Computed values

1. hydroxylated α-cristobalite SiO2(101) (4.9 OH/nm², single silanols), etch step (*O)3Si(SH) + HF(g) + H2O(g) → (*O)3SiF + H2O(g) + H2S(g) (HF replacing SH, with H2O as the proton's relay), supercell cross-section 1.63 nm²: HSE06-D3(BJ)//r2SCAN+rVV10 with a ωB97M-V cluster correction (remark: not checked against measurements) total adsorption energy of the two co-adsorbed reactants (negative for exothermic adsorption) -1.18 eV, overall reaction energy (isolated reactants to isolated products) -0.74 eV, ΔE_rxn from isolated reactants to adsorbed products (before desorption) -1.65 eV, ΔE_des for removal of both gas-phase products 0.91 eV
2. (0001)-oriented β-Si3N4 covered by NH2 and NH species at respective areal densities of 6.0 and 6.0 per nm², etch step (*N)2(*NH)Si(OCH3) + HF(g) + H2O(g) → (*N)2(*NH)SiF + CH3OH(g) + H2O(g) (HF replacing OCH3, with H2O as the proton's relay), supercell cross-section 1.50 nm²: HSE06-D3(BJ)//r2SCAN+rVV10 with a ωB97M-V cluster correction (remark: not checked against measurements) total adsorption energy of the two co-adsorbed reactants (negative for exothermic adsorption) -1.19 eV, overall reaction energy (isolated reactants to isolated products) -0.43 eV, ΔE_rxn from isolated reactants to adsorbed products (before desorption) -1.30 eV, ΔE_des for removal of both gas-phase products 0.86 eV
3. Si(111):H with one H per top Si, etch step (*Si)3SiH + HF(g) + H2O(g) → (*Si)2SiHF + *SiH + H2O(g) (HF breaking the Si-Si back bond, with H2O as the proton's relay), 1.15 nm^2 surface supercell: r2SCAN+rVV10 (remark: not checked against measurements) total adsorption energy of both molecules before reaction, negative if bound -0.68 eV, overall reaction energy, separated reactants to separated products -0.32 eV, energy of reaction from the isolated reactants to the adsorbed products, without desorption -0.52 eV, product desorption energy 0.20 eV